DFT results

crystal	system	method	remark	mean nearest-neighbor distance of Ge [Å]	displacement of Ge from the lattice site [Å]	mean nearest-neighbor distance of the replaced atom in the undoped host [Å]
F-43m BAs with [Ge_As] = 2.3×10²¹ cm⁻³ (6.25% of As sites)	periodic array of neutral dopants, at the undoped r2SCAN lattice, site symmetry -43m	r2SCAN	not checked against measurements	2.081	0.00	2.072